First-principles data

Cs$_{6}$OCl$_{4}$ in R$\bar{3}$c, #167
functional: r2SCAN+rVV10
electrons per atom (filled shells, Cs 5p): 6.0
band centre from the valence band top (filled shells, Cs 5p): -8.64 eV
electrons per atom (filled shells, O 2p): 5.5
band centre from the valence band top (filled shells, O 2p): -0.06 eV
electrons per atom (filled shells, Cl 3p): 5.8
band centre from the valence band top (filled shells, Cl 3p): -3.30 eV